First-principles data

Formula & Space group & Case & Theory & Remark & Result \\
\hline
Ru2CoCuAl4 & P4mm & (110) surface, 10.5 Å film & PBEsol & - & mean nearest-neighbor separation 2.480 angstrom; distance between the top and bottom atomic planes of the slab 8.619 angstrom; shortest interatomic distance d$_{min}$ 2.319 angstrom \\
MgCuZn$_2$Se$_4$ & No. 121 & (100) face, 8.4 Å thick layer & r2SCAN & - & mean nearest-neighbor separation 2.410 angstrom; distance between the top and bottom atomic planes of the slab 8.693 angstrom; shortest interatomic distance d$_{min}$ 2.350 angstrom \\
HfZrCoAs & No. 11 & (001) face, 14.0 Å thick layer & r2SCAN & - & mean nearest-neighbor separation 2.514 angstrom; distance between the top and bottom atomic planes of the slab 12.48 angstrom; shortest interatomic distance d$_{min}$ 2.427 angstrom \\
MgY$_2$Se$_3$ & No. 139 & (110) face, 11.2 Å thick layer & r2SCAN & - & mean nearest-neighbor separation 2.732 angstrom; distance between the top and bottom atomic planes of the slab 9.095 angstrom; shortest interatomic distance d$_{min}$ 2.605 angstrom \\
GeSc$_2$Te$_4$ & No. 119 & (100) face, 14.6 Å thick layer & HSE06 & - & mean nearest-neighbor separation 2.814 angstrom; distance between the top and bottom atomic planes of the slab 12.78 angstrom; shortest interatomic distance d$_{min}$ 2.728 angstrom \\
ZrSn$_2$S$_5$Se & No. 8 & two-dimensional (2D) nanosheet, thickness of 2 layers & HSE06+D3 & - & mean nearest-neighbor separation 2.557 angstrom; thickness between the outermost atoms 9.306 angstrom; average interlayer spacing 6.200 angstrom \\
Mg2GeSi2O8 & C2/m & (001) surface, 22.9 Å film & r2SCAN & - & mean nearest-neighbor separation 1.709 angstrom; distance between the top and bottom atomic planes of the slab 22.09 angstrom; shortest interatomic distance d$_{min}$ 1.562 angstrom \\
La$_5$Se$_4$S & No. 139 & (110) face, 9.0 Å thick layer & r2SCAN & - & mean nearest-neighbor separation 2.932 angstrom; distance between the top and bottom atomic planes of the slab 6.435 angstrom; shortest interatomic distance d$_{min}$ 2.761 angstrom \\
SrMg$_2$P$_2$ & No. 164 & (11$\bar{2}$0) face, 10.7 Å thick layer & HSE06 & - & mean nearest-neighbor separation 2.651 angstrom; distance between the top and bottom atomic planes of the slab 8.609 angstrom; shortest interatomic distance d$_{min}$ 2.519 angstrom \\
HfZrAg & No. 107 & (110) face, 9.0 Å thick layer & r2SCAN & - & mean nearest-neighbor separation 2.900 angstrom; distance between the top and bottom atomic planes of the slab 6.808 angstrom; shortest interatomic distance d$_{min}$ 2.861 angstrom \\
TaAs$_2$ & No. 139 & (100) face, 10.2 Å thick layer & r2SCAN & - & mean nearest-neighbor separation 2.667 angstrom; distance between the top and bottom atomic planes of the slab 8.583 angstrom; shortest interatomic distance d$_{min}$ 2.575 angstrom \\
UCuC2 & P4/nmm & (100) surface, 5.2 Å film & PBEsol & - & mean nearest-neighbor separation 1.797 angstrom; distance between the top and bottom atomic planes of the slab 3.530 angstrom; shortest interatomic distance d$_{min}$ 1.386 angstrom \\
TiSiC2 & P-4m2 & (100) surface, 11.1 Å film & r2SCAN & - & mean nearest-neighbor separation 1.907 angstrom; distance between the top and bottom atomic planes of the slab 9.720 angstrom; shortest interatomic distance d$_{min}$ 1.807 angstrom \\
Ca$_3$Ga$_4$Si$_2$ & No. 12 & (001) face, 16.5 Å thick layer & r2SCAN & - & mean nearest-neighbor separation 2.663 angstrom; distance between the top and bottom atomic planes of the slab 14.67 angstrom; shortest interatomic distance d$_{min}$ 2.399 angstrom \\
WRuO$_4$ & No. 65 & (100) face, 6.8 Å thick layer & r2SCAN & - & mean nearest-neighbor separation 1.896 angstrom; distance between the top and bottom atomic planes of the slab 6.688 angstrom; shortest interatomic distance d$_{min}$ 1.784 angstrom \\
SrMnSi & - & (100) film, about 10 Å thick (on the ordered crystal's own axes), with La for the outermost Sr & PBEsol & doubtful & mean nearest-neighbor separation 2.531 angstrom; thickness between the outermost atoms 7.358 angstrom; d$_{NN}$ between a substituted site and the rest of the film 2.860 angstrom \\
Be$_2$Hf & No. 191 & (11$\bar{2}$0) face, 3.8 Å thick layer & r2SCAN & - & mean nearest-neighbor separation 2.312 angstrom; distance between the top and bottom atomic planes of the slab 2.064 angstrom; shortest interatomic distance d$_{min}$ 2.212 angstrom \\
rock-salt AgBr & Fm-3m & (110) surface, 14.0 Å film & r2SCAN & - & mean nearest-neighbor separation 2.823 angstrom; distance between the top and bottom atomic planes of the slab 12.38 angstrom; shortest interatomic distance d$_{min}$ 2.751 angstrom \\
YNi$_2$Ga & No. 194 & (11$\bar{2}$0) face, 10.2 Å thick layer & r2SCAN & - & mean nearest-neighbor separation 2.494 angstrom; distance between the top and bottom atomic planes of the slab 8.132 angstrom; shortest interatomic distance d$_{min}$ 2.365 angstrom \\
VW$_8$ & No. 139 & (100) face, 9.4 Å thick layer & r2SCAN & - & mean nearest-neighbor separation 2.610 angstrom; distance between the top and bottom atomic planes of the slab 7.586 angstrom; shortest interatomic distance d$_{min}$ 2.523 angstrom \\
Co2AuSn4 & R-3m & (10-11) surface, 10.7 Å film & r2SCAN & - & mean nearest-neighbor separation 2.589 angstrom; distance between the top and bottom atomic planes of the slab 9.366 angstrom; shortest interatomic distance d$_{min}$ 2.527 angstrom \\
Zr$_2$V$_3$Pt & No. 194 & (10$\bar{1}$0) face, 13.2 Å thick layer & r2SCAN & - & mean nearest-neighbor separation 2.612 angstrom; distance between the top and bottom atomic planes of the slab 11.64 angstrom; shortest interatomic distance d$_{min}$ 2.358 angstrom \\
WSTe & No. 216 & (001) face, 10.2 Å thick layer & r2SCAN & - & mean nearest-neighbor separation 2.494 angstrom; distance between the top and bottom atomic planes of the slab 8.833 angstrom; shortest interatomic distance d$_{min}$ 2.296 angstrom \\
Sc$_2$CuGa$_2$ & No. 12 & (010) face, 8.2 Å thick layer & r2SCAN & - & mean nearest-neighbor separation 2.555 angstrom; distance between the top and bottom atomic planes of the slab 6.649 angstrom; shortest interatomic distance d$_{min}$ 2.338 angstrom \\
Co2Cu5 & C2/m & (001) surface, 7.6 Å film & r2SCAN & - & mean nearest-neighbor separation 2.451 angstrom; distance between the top and bottom atomic planes of the slab 6.377 angstrom; shortest interatomic distance d$_{min}$ 2.432 angstrom \\
BaPdP & P-6m2 & (11-20) surface, 10.4 Å film & r2SCAN & - & mean nearest-neighbor separation 2.654 angstrom; distance between the top and bottom atomic planes of the slab 8.709 angstrom; shortest interatomic distance d$_{min}$ 2.310 angstrom \\
Ni$_3$Sn & No. 139 & (100) face, 3.8 Å thick layer & r2SCAN & - & mean nearest-neighbor separation 2.412 angstrom; distance between the top and bottom atomic planes of the slab 2.964 angstrom; shortest interatomic distance d$_{min}$ 2.363 angstrom \\
In$_3$GaTe$_2$Se$_2$ & No. 6 & two-dimensional (2D) nanosheet, thickness of 2 layers & HSE06+D3 & - & mean nearest-neighbor separation 2.643 angstrom; thickness between the outermost atoms 14.40 angstrom; average interlayer spacing 8.823 angstrom \\
SmCd$_2$ & - & thin (10$\bar{1}$0)-oriented layer, ~9 Å thick, outermost Cd replaced by Li & PBEsol & - & mean nearest-neighbor separation 3.036 angstrom; thickness between the outermost atoms 7.578 angstrom; d$_{NN}$ between a substituted site and the rest of the film 2.942 angstrom \\
BaAg$_2$HfSe$_4$ & No. 23 & (001) face, 12.7 Å thick layer & HSE06 & - & mean nearest-neighbor separation 2.636 angstrom; distance between the top and bottom atomic planes of the slab 11.50 angstrom; shortest interatomic distance d$_{min}$ 2.503 angstrom \\
BaCaZnP2 & Cmc21 & (100) surface, 8.3 Å film & HSE06 & - & mean nearest-neighbor separation 2.598 angstrom; distance between the top and bottom atomic planes of the slab 6.505 angstrom; shortest interatomic distance d$_{min}$ 2.327 angstrom \\
Ni$_2$GeSi & No. 11 & (001) face, 5.7 Å thick layer & r2SCAN & - & mean nearest-neighbor separation 2.281 angstrom; distance between the top and bottom atomic planes of the slab 4.527 angstrom; shortest interatomic distance d$_{min}$ 2.250 angstrom \\